- BaZrN₂ in P4/nmm, [001] axis strained uniaxially by +3%: DFT-PBEsol electron effective mass 0.27 m_e
- Sr₂BiSbO₆ in R-3, at a pressure of 8 GPa: N12 electron effective mass 0.50 m_e
- Ca₂CdSeO₆ in Fm-3m: DFT-PBEsol electron effective mass 0.24 m_e
- SrZnSi2O6 in R-3, on the lattice of SrZnC2O6: r²SCAN+D3(BJ)-ATM electron effective mass 0.44 m_e
- Mg₆GeO₈ in Fm-3m, +1.6% (001) biaxial strain: r²SCAN+rVV10 electron effective mass 0.36 m_e
- MgCd3Se3Te in P3m1: HLE16 electron effective mass 0.20 m_e
- CsGeTaS5 in P-1, at 2 GPa: DFT-r2SCAN (remark: doubtful) electron effective mass 0.45 m_e
- Ag₃LaGa₂O₆ in C2/m, [100] axis strained uniaxially by +2%: DFT-PBEsol electron effective mass 0.40 m_e
- ilmenite cadmium metastannate in R-3, [1-100] axis strained uniaxially by +2.4%: DFT-r2SCAN electron effective mass 0.20 m_e
- NaLiMoO₄ in I-4: DFT-PBEsol electron effective mass 4.56 m_e
- CCl₃F₃Si in C2/m, [100] axis strained uniaxially by +0.8%: rVV10 electron effective mass 1.97 m_e
- C5H5BrClN in Pca21, at 1.5 GPa: DFT-r2SCAN electron effective mass 2.77 m_e
- Ag2SiSe3 in Cmc21: SCAN electron effective mass 0.14 m_e
- C₁₈H₈Se₄ in P2₁/c, fixed C₁₈H₈S₄ cell: rVV10 electron effective mass 2.68 m_e
- alpha-silver gallium oxide, [0001] axis strained uniaxially by +1.6%: DFT-HSE06 electron effective mass 0.34 m_e
- CH₃GeNO in Pnma, at a pressure of 4 GPa: r²SCAN+D3(BJ) electron effective mass 0.72 m_e
- K₂BaIrO₄ in I-4m2: DFT-PBEsol electron effective mass 2.42 m_e
- MgY₂SiO₆ in R-3: r²SCAN+rVV10 electron effective mass 1.20 m_e
- ordered Ga₀.₂₅Al₀.₇₅P₀.₇₅As₀.₂₅ in R3m, fixed GaAl₃P₃Sb cell: TASK (remark: doubtful) electron effective mass 0.35 m_e
- C₁₀H₁₀O₄Te₂ in P-1: r²SCAN+D3(BJ) electron effective mass 1.31 m_e
- ordered In₀.₃Ga₀.₁Al₀.₆As₀.₆Sb₀.₄ in C2, [100] axis strained uniaxially by +1%: DFT-PBEsol electron effective mass 0.05 m_e
- weberite-type Na₂NiCrF₇, -1% (001) biaxial strain: DFT-PBEsol electron effective mass 2.45 m_e
- Cd₂HgS₂Te in Cm: DFT-r2SCAN electron effective mass 0.07 m_e
- Ca₃HfTiO₇ in I4mm, at a pressure of 8 GPa: LAK electron effective mass 0.71 m_e
- Ac₂HfN₂Se₂ in I4/mmm: DFT-r2SCAN (remark: doubtful) electron effective mass 0.40 m_e
- ordered Mg₀.₂Zn₀.₈S₀.₂Se₀.₈ in R3m, -1.5% (10-10) biaxial strain: DFT-PBEsol electron effective mass 0.12 m_e
- ordered In₀.₄Ga₀.₂Al₀.₄N in I-4m2: mBEEF electron effective mass 0.19 m_e
- LiMgFeO₃ in Imm2: r²SCAN-L (remark: doubtful) electron effective mass 3.23 m_e
- Mg₅HgS₄Te₂ in P3m1: DFT (LDA) electron effective mass 0.16 m_e
- Sn2TiO4 in P42/mbc, +3% uniaxial strain along [110]: DFT-PBEsol electron effective mass 1.14 m_e
- Rb₂KAu₃Bi₂ in R-3m, shear strain of +3% between the [0001] and [11-20] directions: DFT-PBEsol electron effective mass 0.24 m_e
- C₂H₄P₄ in Cc, at a pressure of 3 GPa: HSEsol electron effective mass 0.56 m_e